Simulation summary

| Crystal | Symmetry | System | Method | Remark | Hole mass (harmonic mean over directions) [m_e] |
|---|---|---|---|---|---|
| P3Cl14Br | I4/m | -3% [110] uniaxial strain | r²SCAN | doubtful | 4.405 |
| C2H6Zn | P21/c | - | HSE06+D3(BJ) | doubtful | 1.932 |
| Bi2Mg2SrO8 | R-3 | - | r²SCAN | - | 2.756 |
| C5H4N2O3S2 | P-1 | - | r²SCAN+D3(BJ) | doubtful: the cell isn't fully relaxed | 1.847 |